Simulation summary

* reaction Ru(chd)(CO)3(g) → Ru(s) + chd(g) + 3 CO(g), chd: 1,3-cyclohexadiene: rev-vdW-DF2 (remark: this method missed its lab check, putting depositions too far uphill) ΔE_rxn (electronic) 2.79 eV, reaction free energy ΔG(T = 200 °C, pi = 1 bar for each gas) 0.48 eV, reaction free energy ΔG(T = 300 °C, pi = 1 bar for each gas) 0.04 eV, reaction free energy ΔG(T = 400 °C, pi = 1 bar for each gas) -0.39 eV